La4Zr3O12 [R3] by r2SCAN meta-GGA -> ρ 6.19 g cm⁻³, E_coh 7.19 eV atom⁻¹
GdBi3O6 [C2/m] by r²SCAN+rVV10 -> ρ 8.22 g cm⁻³, E_coh 4.80 eV atom⁻¹
Fe1 Ir2 Na1 O8 [C2/c, No. 15] by r²SCAN+U -> ρ 7.32 g cm⁻³, E_compound − E_competing phases 36 meV atom⁻¹
RbVBr3 [P63/mmc] by r²SCAN+U+rVV10 -> ρ 4.22 g cm⁻³, E_compound − E_competing phases -30 meV atom⁻¹
O11 S2 Te1 Zn3 [P1, No. 1] by r2SCAN meta-GGA -> ρ 3.70 g cm⁻³, E_compound − E_competing phases 43 meV atom⁻¹, E_coh 4.03 eV atom⁻¹
C4 Cu1 K1 Mg1 [P4_222, No. 93] by r2SCAN meta-GGA -> ρ 2.19 g cm⁻³, E_compound − E_competing phases 404 meV atom⁻¹, E_coh 4.93 eV atom⁻¹
Ni4 V1 W1 [Pmmm, No. 47] by r2SCAN meta-GGA -> ρ 11.16 g cm⁻³, E_coh 5.33 eV atom⁻¹, DOS at the Fermi level 0.659 per eV per atom
ordered NiSb1.5As1.5 [R-3, No. 148] by r2SCAN meta-GGA -> ρ 6.97 g cm⁻³, E_compound − E_competing phases 49 meV atom⁻¹, E_coh 3.34 eV atom⁻¹, DOS at the Fermi level 0.55 per eV per atom
Fe1 Na4 O4 [I-4, No. 82] by r2SCAN meta-GGA -> ρ 2.75 g cm⁻³, E_coh 3.77 eV atom⁻¹
AgMoF6 [P42/mcm] by r²SCAN+U -> ρ 4.60 g cm⁻³, E_compound − E_competing phases -43 meV atom⁻¹
Ni4 Si1 Y1 [P6/mmm, No. 191] by r2SCAN meta-GGA -> ρ 7.21 g cm⁻³, E_compound − E_competing phases 85 meV atom⁻¹, E_coh 5.07 eV atom⁻¹, DOS at the Fermi level 0.58 per eV per atom
Hg1 S1 Tl2 [R-3m, No. 166], spin polarization neglected by r²SCAN+rVV10 -> ρ 9.18 g cm⁻³, E_coh 2.39 eV atom⁻¹, DOS at the Fermi level 0.19 per eV per atom
Pd1 Sn2 [Fm-3m, No. 225] by r2SCAN meta-GGA -> ρ 8.39 g cm⁻³, E_compound − E_competing phases -2 meV atom⁻¹, E_coh 3.88 eV atom⁻¹, DOS at the Fermi level 0.35 per eV per atom
Ca1 Cl2 [R-3m, No. 166] by r²SCAN+rVV10 -> ρ 2.25 g cm⁻³, E_coh 4.39 eV atom⁻¹ [lab value: Ca1 Cl2 (Pnnm): density 2.15 g/cm³ (given as specific gravity), cohesive energy 4.23 eV per atom]
Li2CoO3 [C2/m] by r²SCAN+U -> ρ 4.20 g cm⁻³, E_compound − E_competing phases -11 meV atom⁻¹